Simulation summary

When a (101̄0)-oriented W₂CO₂ surface (space group P6̄m2) is calculated with r2SCAN (remark: perhaps lowered by a distortion), the E_surf is 2.94 J m⁻².

We ran PBE on a (110)-oriented La₃In surface (space group Fm3̄m) and found that its E_surf is 0.56 J m⁻².

We ran r²SCAN+rVV10 on a (103)-oriented SrPtGe₃ surface (space group I4mm) and found that its E_surf is 1.08 J m⁻².

When a (010)-oriented PtIrCl₈ surface (space group C222) is calculated with r²SCAN+rVV10 (remark: may be polar), the E_surf is 0.45 J m⁻².

We ran r²SCAN+rVV10 on the (001) surface of HfV2C (space group P4/nmm) and found that its E_surf is 2.38 J m⁻².

When a (101̄1)-oriented Mg₂ZnI₆ surface (space group P3̄1m) is calculated with r²SCAN+rVV10, the E_surf is 0.20 J m⁻².

We ran r2SCAN on the (105) surface of Mo2N (space group I41/amd) and found that its E_surf is 2.42 J m⁻².

We ran r²SCAN+rVV10 on a (100)-oriented L12 PtAu₃ surface and found that its E_surf is 1.68 J m⁻².

We ran r2SCAN on a (021)-oriented K₇NaSc₈Cl₁₆F₁₆ surface (space group Fmm2) and found that its E_surf is 0.39 J m⁻².

When a (101̄0)-oriented BaCuSb surface (space group P6₃/mmc) is calculated with PBE, the E_surf is 0.53 J m⁻².

When a (100)-oriented CaPb₃ surface (space group Pm3̄m) is calculated with r²SCAN+rVV10, the E_surf is 0.64 J m⁻².

We ran r²SCAN+rVV10 on a (112)-oriented Pt₅GaP surface (space group P4/mmm) and found that its E_surf is 1.82 J m⁻².

We ran PBE on a (001)-oriented LaNb₃Mo surface (space group P4/nmm) and found that its E_surf is 0.47 J m⁻².

When the (111) surface of La2RuTl (space group P4/mmm) is calculated with r²SCAN+rVV10, the E_surf is 0.93 J m⁻².

When the (001) surface of Ba2Mo3ReP4 (space group P42/mcm) (another cut) is calculated with PBE, the E_surf is 0.98 J m⁻².

When a (0001)-oriented AuNbS₂ surface (space group P6̄m2) is calculated with PBE, the E_surf is 0.83 J m⁻².

We ran r2SCAN on the (111) surface of PtBeSi (space group Pnma) (remark: perhaps lowered by a distortion) and found that its E_surf is 1.00 J m⁻².

When a (100)-oriented Cr3Si-type trimolybdenum silicide surface is calculated with r2SCAN, the E_surf is 2.78 J m⁻².

We ran r2SCAN on a (112̄2)-oriented AcGaSi surface (space group P6̄m2) and found that its E_surf is 0.87 J m⁻².

When a (111)-oriented CsCl-type YTl surface is calculated with PBE, the E_surf is 0.86 J m⁻².

We ran r2SCAN on a (001)-oriented ThCr2Si2-type BaCo₂As₂ surface (space group I4/mmm) (nonmagnetic calculation) and found that its E_surf is 0.68 J m⁻².

When a (001)-oriented ordered Mg₀.₇₅Zn₀.₂₅Pt surface (space group P4/mmm) (another termination) is calculated with r2SCAN, the E_surf is 1.92 J m⁻².

We ran r²SCAN+rVV10 on a (101̄0)-oriented YCuTe₂ surface (space group P6₃mc) and found that its E_surf is 0.52 J m⁻².

When a (103)-oriented ThRu₂Si₂ surface (space group I4/mmm) is calculated with r²SCAN+rVV10, the E_surf is 2.13 J m⁻².